First-principles data

At the r2SCAN meta-GGA level, Sr2Pt3 in R-3m shows a net spin moment of 0.00 μB/atom.
At the r2SCAN meta-GGA level, NiSiZr in Pnma shows a net spin moment of 0.00 μB/atom.
At the r2SCAN meta-GGA level, Mn$_3$SiTa$_2$ in P6$_3$/mmc shows a net spin moment of 0.00 μB/atom.
At the r²SCAN+rVV10 level, Y7In3O2 in I4/mmm shows a net spin moment of 0.00 μB/atom.
At the r2SCAN meta-GGA level, Pd6Cu7 in P63/mmc shows a net spin moment of 0.00 μB/atom.
According to r²SCAN+rVV10, Cu2BeSnTe4 in I-42m has a net spin moment of 0.00 μB/atom.
At the r²SCAN+rVV10 level, GeLu$_4$Se$_3$ in I4/mmm shows a net spin moment of 0.00 μB/atom.
According to HSE06 hybrid DFT, Ba$_4$MgO$_{30}$Ta$_{10}$ in Imm2 has a net spin moment of 0.00 μB/atom.
According to HSE06+D3, Cs3Hg2MnCl9 in R-3m has a net spin moment of 0.00 μB/atom.
According to HSE06 hybrid DFT, Sr$_2$SiO$_4$ (distrontium silicate) in Pnma has a net spin moment of 0.00 μB/atom.
According to r²SCAN+rVV10, Te$_2$TlTm in R$\bar{3}$m (remark: 4f moments left out) has a net spin moment of 0.00 μB/atom.
According to r2SCAN meta-GGA, Al$_3$Ga$_2$Ta$_2$Zn in P$\bar{4}$m2 has a net spin moment of 0.00 μB/atom.
At the r2SCAN meta-GGA level, BiSi$_{11}$Y$_{20}$ in Amm2 shows a net spin moment of 0.00 μB/atom.
According to DFT (PBEsol), Ge$_3$Hf$_3$Ni in C2/m has a net spin moment of 0.00 μB/atom.
At the r2SCAN meta-GGA level, In$_2$Rh in P4/mmm shows a net spin moment of 0.00 μB/atom.
According to rev-vdW-DF2, Al$_2$Mg$_2$Se$_5$ in P$\bar{3}$m1 has a net spin moment of 0.00 μB/atom.
According to r2SCAN meta-GGA, Re$_3$Ti in P4/mmm has a net spin moment of 0.00 μB/atom.
According to HSE06 hybrid DFT, AgBi$_5$Nb$_4$O$_{18}$ in Cm has a net spin moment of 0.00 μB/atom.
At the r2SCAN meta-GGA level, Ni$_{31}$Si in I4/mmm shows a net spin moment of 0.67 μB/atom.
According to r2SCAN meta-GGA, N$_4$ZnZr$_6$ in P6$_3$/mmc (remark: the magnetic order is undecided) has a net spin moment of 0.07 μB/atom.
At the r²SCAN+rVV10 level, ordered GeTe$_{0.8}$Se$_{0.2}$ in Imm2 shows a net spin moment of 0.00 μB/atom.
According to r2SCAN meta-GGA, Cd$_6$InLi$_{12}$ in R$\bar{3}$ has a net spin moment of 0.00 μB/atom.
At the r²SCAN+rVV10 level, Ge$_2$Rb$_2$S$_5$ in C2/c shows a net spin moment of 0.00 μB/atom.
At the HSE06 hybrid DFT level, AgAlCd$_2$S$_4$ in I$\bar{4}$2m shows a net spin moment of 0.00 μB/atom.